Q: What does TASK give for Rb₂SnH₅F (#107)?
A: The onset of strong absorption (10 per μm) is 6.601 eV, the reflectance at 589 nm is 4.656 %, the refractive index at 589 nm is 1.550, the extinction coefficient at 589 nm is 0.000, the refractive index at 193 nm is 1.949 and the extinction coefficient at 193 nm is 0.060.

Q: What does DFT (PBEsol) give for BaCaAl₄O₈ (#6) (-2.25% biaxial strain parallel to (100))?
A: The onset of strong absorption (10 per μm) is 5.482 eV, the reflectance at 589 nm is 10.00 %, the refractive index at 589 nm is 1.925, the extinction coefficient at 589 nm is 0.000, the refractive index at 193 nm is 2.267 and the extinction coefficient at 193 nm is 0.345.

Q: What does hybrid DFT (HSE06) give for RbAgSiCl6 (P312) (at 4 GPa)?
A: The onset of strong absorption (10 per μm) is 6.598 eV, the reflectance at 589 nm is 7.630 %, the refractive index at 589 nm is 1.763, the extinction coefficient at 589 nm is 0.000, the refractive index at 193 nm is 2.126 and the extinction coefficient at 193 nm is 0.088.

Task: estimate the DFT (PBEsol) result for bismuth titanate (#139).
Answer: onset of strong absorption (10 per μm) 3.083 eV, reflectance at 589 nm 26.51 %, refractive index at 589 nm 3.123, extinction coefficient at 589 nm 0.000, refractive index at 193 nm 2.080 and extinction coefficient at 193 nm 2.271
In the lab, Bi4Ti3O12 (phase not stated) shows a refractive index of 2.6725 (at 589 nm).

Q: What does r2SCAN+rVV10 give for PbGe₂Br₆ (#12)?
A: The onset of strong absorption (10 per μm) is 3.423 eV, the reflectance at 589 nm is 19.79 %, the refractive index at 589 nm is 2.603, the extinction coefficient at 589 nm is 0.000, the refractive index at 193 nm is 1.255 and the extinction coefficient at 193 nm is 2.346.

Task: estimate the revPBE0 result for Cs2H2SSe (P-1).
Answer: onset of strong absorption (10 per μm) 5.454 eV, reflectance at 589 nm 6.425 %, refractive index at 589 nm 1.679, extinction coefficient at 589 nm 0.000, refractive index at 193 nm 2.006 and extinction coefficient at 193 nm 0.420

Q: What does PBEsol+D3 give for Ga2SiSe (I-42d) (+4.5% shear strain between [100] and [001])?
A: The onset of strong absorption (10 per μm) is 1.675 eV, the reflectance at 589 nm is 43.77 %, the refractive index at 589 nm is 4.278, the extinction coefficient at 589 nm is 1.604, the refractive index at 193 nm is 1.037 and the extinction coefficient at 193 nm is 2.466.

Q: What does hybrid DFT (HSE06) give for Cs₃InF₆ (#139) (cell parameters taken from Cs₃TlF₆)?
A: The onset of strong absorption (10 per μm) is 8.100 eV, the reflectance at 589 nm is 3.372 %, the refractive index at 589 nm is 1.450, the extinction coefficient at 589 nm is 0.000, the refractive index at 193 nm is 1.564 and the extinction coefficient at 193 nm is 0.000.

Q: What does TASK give for Pd₂PtHg₂O₈ (#12)?
A: The onset of strong absorption (10 per μm) is 1.744 eV, the reflectance at 589 nm is 30.20 %, the refractive index at 589 nm is 3.170, the extinction coefficient at 589 nm is 0.882, the refractive index at 193 nm is 1.122 and the extinction coefficient at 193 nm is 1.720.

Q: What does mBEEF give for GeO (Pmma)?
A: The onset of strong absorption (10 per μm) is 0.706 eV, the reflectance at 589 nm is 15.56 %, the refractive index at 589 nm is 1.927, the extinction coefficient at 589 nm is 0.749, the refractive index at 193 nm is 2.243 and the extinction coefficient at 193 nm is 1.216.
In the lab, GeO (amorphous) shows a refractive index of 1.78.

Q: What does HSE06+D3(BJ) give for YInCl₆ (#12)?
A: The onset of strong absorption (10 per μm) is 5.493 eV, the reflectance at 589 nm is 8.074 %, the refractive index at 589 nm is 1.794, the extinction coefficient at 589 nm is 0.000, the refractive index at 193 nm is 2.166 and the extinction coefficient at 193 nm is 0.295.

Task: estimate the DFT (PBEsol) result for cadmium metastannate (#167) (+1% biaxial strain parallel to (0001)).
Answer: onset of strong absorption (10 per μm) 2.689 eV, reflectance at 589 nm 17.89 %, refractive index at 589 nm 2.422, extinction coefficient at 589 nm 0.299, refractive index at 193 nm 2.038 and extinction coefficient at 193 nm 0.920

Q: What does mBEEF give for silane (#15)?
A: The onset of strong absorption (10 per μm) is 7.666 eV, the reflectance at 589 nm is 4.512 %, the refractive index at 589 nm is 1.539, the extinction coefficient at 589 nm is 0.000, the refractive index at 193 nm is 1.866 and the extinction coefficient at 193 nm is 0.000.

Task: estimate the DFT (r2SCAN) result for Pb₂BiNbO₆ (#12).
Answer: onset of strong absorption (10 per μm) 3.064 eV, reflectance at 589 nm 23.56 %, refractive index at 589 nm 2.887, extinction coefficient at 589 nm 0.001, refractive index at 193 nm 2.200 and extinction coefficient at 193 nm 1.697

Q: What does DFT (PBEsol) give for Zn₅CdSiO₈ (#71)?
A: The onset of strong absorption (10 per μm) is 3.217 eV, the reflectance at 589 nm is 15.88 %, the refractive index at 589 nm is 2.324, the extinction coefficient at 589 nm is 0.028, the refractive index at 193 nm is 2.062 and the extinction coefficient at 193 nm is 0.655.

Q: What does PBE0 give for CdSnZn₂Te₄ (#82)?
A: The onset of strong absorption (10 per μm) is 2.450 eV, the reflectance at 589 nm is 31.51 %, the refractive index at 589 nm is 3.559, the extinction coefficient at 589 nm is 0.000, the refractive index at 193 nm is 1.566 and the extinction coefficient at 193 nm is 2.382.

Task: estimate the DFT (LDA) result for 2H-tungsten ditelluride.
Answer: onset of strong absorption (10 per μm) 1.391 eV, reflectance at 589 nm 47.00 %, refractive index at 589 nm 4.747, extinction coefficient at 589 nm 1.671, refractive index at 193 nm 1.584 and extinction coefficient at 193 nm 1.973

Task: estimate the DFT (r2SCAN) result for calcium oxide (#194).
Answer: onset of strong absorption (10 per μm) 4.626 eV, reflectance at 589 nm 10.43 %, refractive index at 589 nm 1.954, extinction coefficient at 589 nm 0.000, refractive index at 193 nm 2.494 and extinction coefficient at 193 nm 0.662
Experimentally, CaO (phase not stated) has a refractive index of 1.837 (at 589 nm, made by fusion).

Q: What does HSE06+D3(BJ) give for CN₂OTe₂ (#19)?
A: The onset of strong absorption (10 per μm) is 1.328 eV, the reflectance at 589 nm is 32.01 %, the refractive index at 589 nm is 3.052, the extinction coefficient at 589 nm is 1.240, the refractive index at 193 nm is 1.755 and the extinction coefficient at 193 nm is 0.940.

Q: What does hybrid DFT (HSE06) give for Zn₃InAlSe₆ (#146) (ε_biax = +3% in the (0001) plane, all other strains zero)?
A: The onset of strong absorption (10 per μm) is 3.596 eV, the reflectance at 589 nm is 19.25 %, the refractive index at 589 nm is 2.563, the extinction coefficient at 589 nm is 0.005, the refractive index at 193 nm is 2.273 and the extinction coefficient at 193 nm is 1.508.

Task: estimate the hybrid DFT (HSE06) result for YLuC₃N₆ (#146).
Answer: onset of strong absorption (10 per μm) 4.981 eV, reflectance at 589 nm 9.694 %, refractive index at 589 nm 1.904, extinction coefficient at 589 nm 0.000, refractive index at 193 nm 2.176 and extinction coefficient at 193 nm 0.725

Q: What does r2SCANh give for lithium pertechnetate (#63)?
A: The onset of strong absorption (10 per μm) is 4.718 eV, the reflectance at 589 nm is 12.94 %, the refractive index at 589 nm is 2.124, the extinction coefficient at 589 nm is 0.000, the refractive index at 193 nm is 1.415 and the extinction coefficient at 193 nm is 0.818.

Task: estimate the TASK result for double perovskite Sr2AlTaO6 (Fm-3m) (+1% uniaxial strain along [110]).
Answer: onset of strong absorption (10 per μm) 5.431 eV, reflectance at 589 nm 10.43 %, refractive index at 589 nm 1.954, extinction coefficient at 589 nm 0.000, refractive index at 193 nm 1.951 and extinction coefficient at 193 nm 1.466

Q: What does DFT (r2SCAN) give for K₂NaYCl₆ (#148)?
A: The onset of strong absorption (10 per μm) is 6.011 eV, the reflectance at 589 nm is 6.537 %, the refractive index at 589 nm is 1.687, the extinction coefficient at 589 nm is 0.000, the refractive index at 193 nm is 2.143 and the extinction coefficient at 193 nm is 0.939.